Relaxed structures from a DFT study of these cases:
- an N vacancy with added F near the interface of HfO2 on GaN(0001)
- an N vacancy near the interface of HfO2 on GaN(0001)

They can include metastable forms and reference structures, such as a clean host or a free molecule. Learned potentials proposed many of the starting structures, and made any amorphous part.

A periodic cell (FGa75H4Hf36N74O73, charge +1, net moment 1 μB), relaxed in r2SCAN:
263
Lattice="11.4785 0 0 -0.4415 11.47 0 0.3635 -0.1144 23.3649" pbc="T T T"
N 8.92 2.612 0.022
N 5.778 3.422 0.041
N 6.726 0.436 0.064
N 0.576 1.627 0.118
N 2.562 4.016 0.118
N 10.953 4.743 0.114
N 4.875 6.415 0.123
N 10.267 7.884 0.072
N 0.992 10.277 0.108
N 8.007 5.657 0.248
N 1.847 7.058 0.203
N 7.016 8.653 0.2
N 4.166 9.365 0.201
N 3.655 1.011 0.303
N 9.333 10.948 0.294
Ga 4.37 4.595 0.719
Ga 0.551 8.457 0.715
Ga 8.836 9.093 0.698
Ga 2.796 10.623 0.743
Ga 8.486 0.861 0.778
Ga 5.389 1.656 0.824
Ga 10.701 2.93 0.763
Ga 7.549 3.807 0.759
Ga 1.236 5.283 0.808
Ga 9.826 6.127 0.81
Ga 5.849 10.102 0.835
Ga 2.237 2.229 0.879
Ga 6.64 6.873 0.942
Ga 3.563 7.64 0.931
Ga -0.339 11.424 0.954
N 8.459 0.768 2.739
N 7.562 3.819 2.734
N 4.432 4.578 2.709
N 0.502 8.405 2.712
N 8.877 9.146 2.701
N 2.723 10.686 2.734
N 5.363 1.55 2.765
N 2.255 2.262 2.812
N 10.662 3.004 2.752
N 1.338 5.323 2.766
N 9.763 6.106 2.764
N 6.659 6.862 2.84
N 3.572 7.633 2.846
N 5.822 9.985 2.783
N -0.385 11.433 2.853
Ga 6.698 0.288 3.412
Ga 3.598 0.991 3.403
Ga 8.889 2.541 3.397
Ga 5.783 3.336 3.385
Ga 2.683 4.06 3.392
Ga 11.061 4.798 3.397
Ga 8.009 5.587 3.421
Ga 4.888 6.329 3.42
Ga 1.78 7.11 3.401
Ga 10.207 7.899 3.368
Ga 7.128 8.675 3.4
Ga 4.05 9.444 3.393
Ga 0.971 10.16 3.404
Ga 9.304 10.918 3.397
Ga 0.489 1.758 3.454
N 5.776 3.301 5.344
N 10.185 7.875 5.335
N 4.033 9.42 5.342
N 6.681 0.243 5.357
N 3.58 0.987 5.362
N 0.481 1.752 5.401
N 8.872 2.52 5.361
N 2.685 4.049 5.351
N 11.063 4.801 5.363
N 7.992 5.577 5.373
N 4.907 6.328 5.359
N 1.795 7.102 5.379
N 7.115 8.641 5.36
N 0.935 10.162 5.358
N 9.313 10.917 5.355
Ga 3.603 7.631 5.931
Ga 8.446 0.726 6
Ga 5.35 1.508 5.981
Ga 2.255 2.265 6.005
Ga 10.629 3.023 6.027
Ga 7.542 3.791 5.998
Ga 4.443 4.556 5.998
Ga 1.348 5.292 5.982
Ga 9.757 6.095 6.001
Ga 6.666 6.858 6.002
Ga 0.45 8.394 5.973
Ga 8.875 9.143 6.02
Ga 5.795 9.923 5.985
Ga 2.696 10.668 5.997
Ga 11.077 11.426 6.005
N 5.35 1.482 7.929
N 4.423 4.55 7.946
N 3.61 7.617 7.883
N 0.438 8.365 7.944
N 5.782 9.901 7.932
N 8.445 0.69 7.951
N 2.25 2.267 7.963
N 10.627 3.01 7.993
N 7.527 3.771 7.957
N 1.34 5.3 7.979
N 9.743 6.081 7.96
N 6.65 6.85 7.968
N 8.879 9.131 7.983
N 2.676 10.641 7.95
N 11.078 11.41 7.966
Ga 1.822 7.112 8.276
Ga 3.581 0.966 8.545
Ga 6.672 0.2 8.577
Ga 0.494 1.718 8.594
Ga 8.841 2.471 8.572
Ga 5.738 3.272 8.574
Ga 2.68 4.048 8.647
Ga 11.038 4.811 8.64
Ga 7.977 5.564 8.579
Ga 4.878 6.316 8.584
Ga 7.103 8.648 8.61
Ga 4.03 9.394 8.575
Ga 0.911 10.13 8.614
Ga 10.166 7.842 8.662
Ga 9.327 10.904 8.654
F 2.095 7.455 10.152
N 6.673 0.181 10.522
N 3.598 0.93 10.468
N 8.782 2.411 10.54
N 5.698 3.265 10.516
N 7.926 5.541 10.528
N 4.041 9.405 10.537
N 0.505 1.695 10.564
N 2.674 4.033 10.618
N 10.91 4.739 10.593
N 4.841 6.288 10.558
N 10.124 7.805 10.634
N 7.081 8.659 10.558
N 0.898 10.065 10.569
N 9.342 10.896 10.633
Ga 10.554 2.917 11.043
Ga 7.47 3.741 11.043
Ga 5.357 1.462 11.121
Ga 2.32 2.183 11.138
Ga 6.647 6.864 11.078
Ga 2.673 10.642 11.13
Ga 8.396 0.624 11.218
Ga 3.738 7.671 11.214
Ga 4.429 4.508 11.338
Ga 0.326 8.36 11.342
Ga 8.823 9.12 11.345
Ga 5.771 9.939 11.268
Ga 11.114 11.389 11.286
Ga 9.63 6.04 11.353
Ga 1.124 4.828 11.547
O 0.966 6.614 12.032
O 5.466 1.327 12.932
O 10.472 2.761 12.911
O 7.442 3.651 12.906
O 6.433 6.92 12.912
H 8.825 9.178 12.898
O 2.522 1.953 12.997
O 3.43 7.706 13.042
O 2.665 10.809 12.952
O 0.381 0.135 13.139
O 5.643 9.909 13.121
O 8.3 0.587 13.162
O 4.624 4.412 13.202
O 9.078 6.099 13.167
O 0.563 8.806 13.153
Hf 0.687 2.103 13.925
Hf 8.743 2.455 13.94
Hf 1.548 7.139 13.893
Hf 4.004 0.862 14.052
Hf 6.769 5.253 14.072
Hf 5.215 8.123 14.171
Hf 1.152 10.328 14.374
O 0.044 5.955 14.648
O 1.656 3.653 14.759
O 5.125 6.238 14.836
Hf 7.026 11.048 14.795
O 6.923 8.954 14.968
O 8.752 4.16 15.066
Hf 9.566 6.108 15.089
Hf 3.966 4.505 15.155
O 10.348 1.938 15.34
O 2.574 6.036 15.317
O 2.872 10.799 15.385
O 5.635 0.35 15.526
O 1.343 0.978 15.479
O 1.485 8.348 15.526
O 7.778 1.699 15.641
O 4.003 2.35 15.596
O 5.967 4.071 15.701
O 7.598 6.369 15.712
O 11.229 10.083 15.78
O 8.648 10.678 15.941
O 4.24 8.524 16.03
Hf 0.856 4.814 16.207
O 9.773 7.807 16.357
Hf 11.01 0.292 16.64
Hf 7.893 8.751 16.684
Hf 6.005 2.161 16.754
O 10.23 5.005 16.821
Hf 9.351 3.059 16.925
Hf 4.22 10.451 16.852
O 2.673 4.205 17.031
Hf 2.949 7.232 16.978
Hf 2.454 2.078 17.126
O 6.315 10.161 17.08
O 0.323 3.17 17.249
O 4.568 5.723 17.161
Hf 0.055 8.611 17.198
Hf 6.643 5.496 17.416
O 0.827 6.501 17.408
O 7.502 3.497 17.578
O 3.591 0.487 17.85
O 2.066 8.925 17.917
O 1.024 0.903 17.984
O 9.897 1.434 18.029
O 6.759 7.521 17.964
O 4.438 2.775 18.205
O 10.662 10.224 18.162
O 6.186 0.877 18.338
O 8.499 5.956 18.629
Hf 10.448 5.783 18.742
O 8.242 9.486 18.667
Hf 3.759 4.673 18.802
O 4.498 9.826 18.827
O 3.096 6.687 18.99
O 10.781 7.736 19.105
Hf 6.457 10.529 19.126
Hf 11.576 2.277 19.188
O 5.808 4.908 19.238
O 2.053 3.184 19.304
O 10.193 3.834 19.366
Hf 4.406 1.06 19.694
Hf 2.924 8.926 19.741
Hf 7.856 7.584 19.768
Hf 9.727 10.468 19.905
O 8.425 0.151 20.377
O 11.385 0.611 20.401
O 6.486 8.951 20.496
O 2.512 10.714 20.476
O 5.622 2.467 20.713
O 5.818 0.019 20.754
O 10.027 5.956 20.926
O 1.495 7.956 20.935
O 9.132 8.691 20.929
O 3.885 4.69 20.964
O 1.305 5.274 20.995
O 2.885 1.582 21.147
Hf 6.143 4.384 21.149
O 4.097 7.881 21.059
O 11.609 2.925 21.227
O 7.986 3.468 21.168
O 6.891 6.439 21.195
O 11.247 9.855 21.184
Hf 10.957 7.825 21.271
Hf 7.194 1.316 21.475
Hf 2.084 3.436 21.463
Hf 1.474 -0.049 21.6
Hf 9.987 4.011 21.555
Hf 2.725 6.469 21.556
Hf 5.792 8.045 22.106
H 8.245 5.779 22.624
H 9.782 10.863 22.645
H 3.988 0.999 22.652

A periodic cell (FGa75H4Hf36N74O73), relaxed in r2SCAN:
263
Lattice="11.4785 0 0 -0.4415 11.47 0 0.3635 -0.1144 23.3649" pbc="T T T"
N 8.919 2.624 0.03
N 5.774 3.43 0.048
N 6.718 0.444 0.058
N 0.572 1.638 0.127
N 2.562 4.023 0.131
N 10.95 4.751 0.125
N 4.871 6.425 0.129
N 10.261 7.892 0.074
N 0.988 10.284 0.107
N 1.843 7.068 0.21
N 7.011 8.664 0.203
N 4.161 9.375 0.206
N 3.65 1.019 0.302
N 8.002 5.666 0.252
N 9.328 10.957 0.293
Ga 4.366 4.603 0.723
Ga 0.545 8.466 0.716
Ga 8.831 9.102 0.699
Ga 2.79 10.632 0.744
Ga 8.479 0.871 0.77
Ga 5.384 1.664 0.824
Ga 10.699 2.939 0.77
Ga 7.545 3.815 0.761
Ga 1.233 5.29 0.812
Ga 9.823 6.135 0.813
Ga 5.844 10.112 0.836
Ga 2.235 2.238 0.884
Ga 6.635 6.883 0.942
Ga 3.559 7.649 0.935
Ga -0.342 11.434 0.952
N 8.454 0.776 2.735
N 7.558 3.827 2.736
N 4.429 4.587 2.712
N 0.498 8.412 2.713
N 8.873 9.153 2.703
N 2.718 10.694 2.735
N 5.359 1.557 2.765
N 2.252 2.269 2.815
N 10.659 3.012 2.757
N 1.334 5.331 2.77
N 9.759 6.114 2.766
N 6.656 6.871 2.84
N 3.569 7.641 2.848
N 5.817 9.994 2.784
N -0.389 11.441 2.852
Ga 6.694 0.296 3.413
Ga 3.594 0.999 3.406
Ga 8.886 2.548 3.399
Ga 5.78 3.344 3.387
Ga 2.68 4.068 3.395
Ga 11.058 4.806 3.402
Ga 8.006 5.595 3.425
Ga 4.885 6.338 3.423
Ga 1.775 7.117 3.405
Ga 10.203 7.906 3.372
Ga 7.124 8.682 3.402
Ga 4.045 9.452 3.395
Ga 0.966 10.168 3.406
Ga 9.3 10.927 3.396
Ga 0.486 1.765 3.458
N 5.773 3.308 5.342
N 2.682 4.056 5.35
N 10.182 7.88 5.337
N 4.028 9.426 5.343
N 6.677 0.25 5.356
N 3.576 0.993 5.362
N 0.477 1.759 5.402
N 8.87 2.527 5.361
N 11.06 4.808 5.363
N 7.991 5.585 5.374
N 4.904 6.336 5.359
N 1.791 7.107 5.379
N 7.111 8.648 5.36
N 0.931 10.167 5.359
N 9.309 10.924 5.352
Ga 3.598 7.635 5.936
Ga 8.443 0.733 6
Ga 5.346 1.515 5.984
Ga 2.252 2.274 6.011
Ga 10.628 3.034 6.036
Ga 7.539 3.798 6
Ga 4.439 4.563 6.002
Ga 1.344 5.297 5.993
Ga 9.756 6.098 6.012
Ga 6.663 6.864 6.006
Ga 0.448 8.398 5.979
Ga 8.871 9.15 6.022
Ga 5.791 9.929 5.986
Ga 2.692 10.675 6.001
Ga 11.073 11.433 6.008
N 8.44 0.696 7.946
N 5.345 1.488 7.929
N 4.423 4.556 7.941
N 3.605 7.621 7.884
N 0.435 8.367 7.945
N 5.777 9.907 7.93
N 2.248 2.276 7.96
N 10.627 3.02 7.995
N 7.524 3.779 7.954
N 1.338 5.303 7.976
N 9.745 6.083 7.965
N 6.648 6.855 7.968
N 8.873 9.138 7.98
N 2.671 10.646 7.951
N 11.074 11.414 7.965
Ga 1.817 7.109 8.29
Ga 3.573 0.975 8.548
Ga 6.668 0.206 8.576
Ga 0.493 1.727 8.596
Ga 8.839 2.478 8.571
Ga 5.734 3.281 8.576
Ga 7.979 5.569 8.585
Ga 4.875 6.318 8.588
Ga 7.097 8.653 8.611
Ga 4.024 9.396 8.578
Ga 0.905 10.132 8.617
Ga 2.679 4.059 8.678
Ga 11.049 4.82 8.685
Ga 10.16 7.846 8.666
Ga 9.321 10.911 8.654
F 2.096 7.457 10.153
N 6.667 0.181 10.517
N 3.59 0.932 10.468
N 8.773 2.411 10.527
N 5.702 3.269 10.515
N 7.923 5.548 10.531
N 4.033 9.403 10.536
N 0.503 1.694 10.558
N 2.677 4.04 10.615
N 10.916 4.739 10.617
N 4.841 6.291 10.558
N 10.101 7.815 10.629
N 7.07 8.664 10.557
N 0.888 10.06 10.567
N 9.331 10.9 10.629
Ga 10.55 2.927 11.036
Ga 7.471 3.745 11.039
Ga 5.351 1.467 11.11
Ga 2.32 2.217 11.134
Ga 6.642 6.867 11.078
Ga 2.662 10.643 11.122
Ga 8.389 0.632 11.218
Ga 3.724 7.664 11.21
Ga 4.409 4.503 11.334
Ga 9.646 6.033 11.349
Ga 0.311 8.349 11.345
Ga 8.813 9.124 11.342
Ga 5.759 9.942 11.265
Ga 11.107 11.395 11.272
Ga 1.087 4.699 11.836
O 0.914 6.629 12.016
O 5.479 1.322 12.921
O 10.4 2.678 12.887
O 7.436 3.657 12.903
O 6.422 6.932 12.912
H 8.804 9.191 12.895
O 2.666 10.794 12.945
O 2.556 1.938 12.999
O 3.41 7.702 13.038
O 0.381 0.16 13.119
O 5.626 9.915 13.119
O 8.275 0.58 13.162
O 4.654 4.416 13.209
O 9.073 6.112 13.167
O 0.537 8.813 13.163
Hf 0.696 2.163 13.831
Hf 1.52 7.118 13.861
Hf 4.017 0.844 14.033
Hf 8.713 2.449 13.951
Hf 6.752 5.257 14.06
Hf 5.192 8.128 14.166
Hf 1.129 10.35 14.358
O 0.029 5.911 14.657
O 5.107 6.249 14.835
Hf 7.009 11.042 14.788
O 1.725 3.472 14.996
O 6.906 8.953 14.965
O 8.732 4.168 15.067
Hf 9.546 6.105 15.087
Hf 3.97 4.506 15.161
O 2.544 6.005 15.304
O 1.3 0.952 15.419
O 10.333 1.97 15.351
O 2.851 10.796 15.375
O 5.626 0.333 15.516
O 1.463 8.312 15.53
O 4.05 2.352 15.581
O 7.759 1.692 15.652
O 5.97 4.088 15.704
O 7.582 6.381 15.714
O 11.215 10.072 15.772
O 8.637 10.678 15.934
O 4.221 8.528 16.024
Hf 0.84 4.831 16.227
O 9.759 7.806 16.357
Hf 10.989 0.295 16.611
Hf 7.875 8.748 16.68
Hf 5.984 2.167 16.751
O 10.211 5.007 16.832
Hf 4.192 10.468 16.845
Hf 9.339 3.059 16.928
Hf 2.364 2.118 16.961
Hf 2.935 7.232 16.958
O 2.664 4.235 17.083
O 6.299 10.159 17.08
O 4.562 5.728 17.157
Hf 0.044 8.613 17.188
O 0.31 3.198 17.287
Hf 6.633 5.496 17.416
O 0.812 6.497 17.434
O 7.49 3.505 17.584
O 3.585 0.55 17.789
O 1.02 0.929 17.937
O 2.056 8.931 17.902
O 9.896 1.438 18.028
O 6.749 7.528 17.965
O 4.481 2.821 18.213
O 10.657 10.232 18.155
O 6.178 0.882 18.331
O 8.488 5.962 18.639
O 8.229 9.495 18.663
Hf 3.751 4.68 18.813
Hf 10.436 5.787 18.751
O 4.476 9.844 18.819
O 3.093 6.711 18.984
O 10.764 7.742 19.109
Hf 6.436 10.537 19.118
Hf 11.592 2.286 19.186
O 5.809 4.95 19.253
O 2.051 3.228 19.353
O 10.193 3.837 19.387
Hf 4.383 1.116 19.638
Hf 2.913 8.923 19.726
Hf 7.843 7.596 19.764
Hf 9.715 10.478 19.893
O 8.409 0.16 20.372
O 11.393 0.611 20.378
O 2.47 10.712 20.442
O 6.47 8.966 20.495
O 5.785 0.049 20.731
O 5.608 2.496 20.705
O 10.016 5.962 20.936
O 1.481 7.968 20.934
O 9.116 8.702 20.925
O 3.878 4.715 20.982
O 1.283 5.289 21.033
O 2.876 1.583 21.148
Hf 6.135 4.404 21.15
O 4.084 7.898 21.068
O 11.601 2.917 21.24
O 7.977 3.478 21.175
O 6.89 6.46 21.208
O 11.222 9.866 21.194
Hf 10.944 7.835 21.268
Hf 7.166 1.322 21.46
Hf 2.07 3.443 21.471
Hf 1.469 -0.047 21.588
Hf 9.981 4.013 21.554
Hf 2.712 6.482 21.562
Hf 5.785 8.057 22.104
H 8.245 5.787 22.627
H 9.782 10.863 22.645
H 3.979 1.006 22.65

A periodic cell (FGa75H4Hf36N74O73, charge +1, net moment 1 μB), relaxed in r2SCAN:
263
Lattice="11.4785 0 0 -0.4415 11.47 0 0.3635 -0.1144 23.3649" pbc="T T T"
N 6.72 0.416 0.077
N 8.946 2.599 0.067
N 5.779 3.368 0.071
N 2.564 3.973 0.107
N 10.979 4.725 0.138
N 4.898 6.37 0.107
N 1.838 7.023 0.136
N 10.255 7.869 0.093
N 0.998 10.25 0.109
N 0.569 1.585 0.166
N 7.006 8.63 0.201
N 4.169 9.34 0.21
N 8.017 5.631 0.261
N 9.331 10.922 0.324
N 3.667 0.973 0.356
Ga 4.371 4.559 0.712
Ga 0.559 8.427 0.698
Ga 8.821 9.073 0.718
Ga 8.486 0.842 0.776
Ga 10.73 2.91 0.801
Ga 7.547 3.782 0.773
Ga 1.261 5.261 0.795
Ga 9.84 6.106 0.822
Ga 5.846 10.075 0.835
Ga 2.8 10.589 0.756
Ga 5.392 1.618 0.866
Ga 2.244 2.197 0.886
Ga 6.637 6.853 0.935
Ga 3.559 7.598 0.881
Ga -0.335 11.383 0.981
N 8.473 0.756 2.747
N 7.578 3.808 2.749
N 4.445 4.562 2.712
N 0.517 8.385 2.706
N 8.889 9.127 2.722
N 5.38 1.532 2.799
N 2.269 2.249 2.826
N 10.681 2.997 2.78
N 1.36 5.31 2.761
N 9.783 6.094 2.779
N 6.673 6.846 2.841
N 3.584 7.611 2.813
N 5.834 9.968 2.791
N 2.731 10.661 2.752
N -0.371 11.409 2.88
Ga 6.717 0.267 3.419
Ga 3.61 0.971 3.401
Ga 8.907 2.528 3.403
Ga 5.8 3.326 3.387
Ga 2.698 4.049 3.395
Ga 11.088 4.793 3.407
Ga 8.027 5.579 3.424
Ga 4.897 6.319 3.411
Ga 1.8 7.096 3.389
Ga 10.229 7.886 3.38
Ga 7.137 8.657 3.402
Ga 4.063 9.415 3.385
Ga 0.984 10.132 3.417
Ga 9.312 10.905 3.405
Ga 0.505 1.741 3.459
N 5.807 3.298 5.347
N 4.054 9.404 5.346
N 6.708 0.232 5.364
N 3.602 0.979 5.359
N 0.5 1.749 5.407
N 8.905 2.518 5.373
N 2.707 4.052 5.362
N 11.099 4.807 5.381
N 8.024 5.58 5.382
N 4.924 6.332 5.36
N 1.821 7.1 5.365
N 10.222 7.871 5.362
N 7.138 8.636 5.365
N 0.954 10.145 5.38
N 9.329 10.913 5.366
Ga 3.606 7.621 5.948
Ga 8.468 0.727 6.005
Ga 5.375 1.5 5.962
Ga 2.278 2.258 5.983
Ga 10.662 3.032 6.032
Ga 7.576 3.792 5.991
Ga 4.476 4.556 5.984
Ga 1.384 5.319 6
Ga 9.788 6.091 6.016
Ga 6.688 6.856 5.996
Ga 0.499 8.369 6.009
Ga 8.897 9.138 6.02
Ga 5.816 9.914 5.983
Ga 2.721 10.663 5.986
Ga 11.096 11.422 5.996
N 5.381 1.479 7.908
N 2.279 2.259 7.938
N 7.578 3.783 7.949
N 4.479 4.552 7.936
N 3.636 7.624 7.909
N 5.811 9.906 7.937
N 2.705 10.655 7.942
N 11.537 -0.039 7.959
N 8.471 0.709 7.963
N 10.673 3.041 8.015
N 1.393 5.328 7.997
N 9.788 6.083 7.995
N 6.687 6.855 7.964
N 0.496 8.358 7.996
N 8.9 9.138 7.988
Ga 3.617 0.978 8.525
Ga 5.798 3.258 8.535
Ga 1.889 7.125 8.536
Ga 6.694 0.207 8.575
Ga 0.528 1.734 8.586
Ga 8.888 2.49 8.572
Ga 2.726 4.035 8.568
Ga 8.007 5.574 8.58
Ga 4.919 6.328 8.57
Ga 7.123 8.648 8.616
Ga 4.053 9.406 8.563
Ga 0.936 10.159 8.576
Ga 9.349 10.915 8.642
Ga 11.109 4.835 8.657
Ga 10.198 7.862 8.655
N 3.639 0.952 10.449
N 6.688 0.186 10.525
N 8.862 2.455 10.545
N 5.786 3.237 10.465
N 2.758 3.993 10.519
N 7.97 5.561 10.533
N 4.875 6.309 10.545
N 4.017 9.408 10.524
N 0.907 10.175 10.528
N 0.549 1.75 10.562
N 10.12 7.857 10.627
N 7.073 8.662 10.573
N 9.359 10.917 10.618
N 11.085 4.812 10.695
Ga 7.524 3.757 11.048
Ga 2.371 2.181 11.129
Ga 10.622 2.973 11.076
Ga 6.671 6.872 11.142
Ga 2.692 10.681 11.108
Ga 8.418 0.655 11.185
Ga 5.383 1.469 11.155
Ga 4.516 4.498 11.181
Ga 3.668 7.657 11.163
Ga 11.545 0.007 11.286
Ga 9.669 6.085 11.339
Ga 0.194 8.633 11.322
Ga 5.758 9.942 11.273
Ga 1.387 4.937 11.387
Ga 8.79 9.159 11.352
F 1.276 6.932 11.53
O 10.595 2.804 12.935
O 7.516 3.661 12.906
H 8.811 9.232 12.901
O 2.496 10.966 12.885
O 5.349 1.274 12.954
O 2.487 2.274 13.001
O 4.837 4.252 12.998
O 6.396 6.908 12.97
O 3.381 7.837 13.011
O 0.309 0.095 13.145
O 8.294 0.618 13.105
O 2.135 5.148 13.063
O 9.176 6.217 13.098
O 0.509 8.693 13.123
O 5.613 9.925 13.12
Hf 8.811 2.473 13.927
Hf 1.538 7.033 13.858
Hf 0.706 1.944 14.009
Hf 6.542 5.13 14.089
Hf 3.903 0.819 14.156
Hf 5.137 8.07 14.191
Hf 1.218 10.208 14.411
Hf 3.512 4.393 14.517
O 11.442 5.963 14.636
O 4.769 6.096 14.65
Hf 6.888 11.097 14.661
Hf 9.446 6.21 15.041
O 6.82 9.009 14.965
O 8.853 4.138 15.055
O 1.854 0.8 15.185
O 1.528 3.404 15.212
O 3.089 10.466 15.192
O 10.44 1.888 15.39
O 2.43 5.965 15.423
O 5.568 0.398 15.539
O 7.742 1.71 15.529
O 3.987 2.495 15.488
O 1.472 8.28 15.467
O 7.446 6.359 15.604
O 5.942 4.113 15.724
O 11.31 10.164 15.85
O 8.548 10.729 15.871
O 4.297 8.411 16.117
O 9.694 7.946 16.244
Hf 0.715 4.946 16.306
Hf 10.695 0.195 16.696
Hf 5.98 2.232 16.697
Hf 7.819 8.83 16.664
O 10.007 5.252 16.827
Hf 9.349 3.161 16.919
Hf 4.209 10.423 16.869
Hf 2.97 7.173 17.005
Hf 2.503 2.211 17.065
O 6.256 10.184 17.12
Hf -0.01 8.6 17.227
O 2.466 4.356 17.314
O 4.635 5.874 17.302
Hf 6.65 5.491 17.423
O 0.722 6.59 17.498
O 0.825 1.205 17.569
O 7.495 3.486 17.551
O 11.405 3.621 17.614
O 3.535 0.519 17.73
O 6.861 7.524 17.928
O 2.035 8.921 17.878
O 9.776 1.464 18.047
O 4.425 2.839 18.117
O 10.626 10.231 18.218
O 6.1 0.91 18.326
O 8.206 9.574 18.667
Hf 3.814 4.747 18.803
Hf 10.419 5.642 18.845
O 8.441 5.837 18.766
O 4.441 9.826 18.844
O 3.061 6.737 19.066
O 10.481 7.677 19.106
Hf 11.512 2.28 19.201
Hf 6.391 10.574 19.163
O 2.111 2.766 19.31
O 5.855 4.879 19.253
Hf 4.326 1.157 19.633
O 10.047 3.743 19.616
Hf 7.916 7.593 19.722
Hf 2.862 8.943 19.724
Hf 9.644 10.494 19.969
O 11.403 0.583 20.327
O 8.359 0.184 20.427
O 2.369 10.737 20.372
O 6.45 8.936 20.45
O 5.717 0.07 20.737
O 5.549 2.518 20.689
O 1.344 5.147 20.726
O 1.361 7.921 20.856
O 3.888 4.71 20.957
O 10.051 5.923 21.043
O 9.048 8.746 20.998
O 4.009 7.924 21.12
Hf 6.141 4.424 21.167
O 6.901 6.465 21.173
O 2.947 1.516 21.317
O 11.652 2.881 21.282
O 7.924 3.437 21.263
Hf 10.852 7.843 21.301
O 11.169 9.878 21.251
Hf 2.121 3.366 21.433
Hf 2.634 6.452 21.424
Hf 7.093 1.352 21.5
Hf 1.445 -0.044 21.621
Hf 9.971 3.949 21.658
Hf 5.785 8.03 22.062
H 8.273 5.76 22.636
H 3.989 0.965 22.703
H 9.803 10.808 22.678
